| compound | case | functional | remark | mean harmonic wavenumber weighted by IR intensity [cm-1] | anharmonic wavenumber estimated from a Morse potential [cm-1] | harmonic wavenumber after deuteration (H → D) [cm-1] |
|---|---|---|---|---|---|---|
| Q³ α-cristobalite SiO<sub>2</sub>(101) surface (4.9 SiOH nm⁻²) | band of the symmetric C-H stretch of CH3 bonded to Si (3 modes per cell) at the reacting site before the step O-SiMe3* + Al2Me6 → O-Al2Me5* + SiMe4 (earlier: SiMe3(NMe2) binds at O-H and loses NMe2 as HNMe2), simulation cell of 1.6 nm² | r2SCAN+rVV10 | such values missed their lab check in r2SCAN+rVV10 | 3008 | 2882 | 2162 |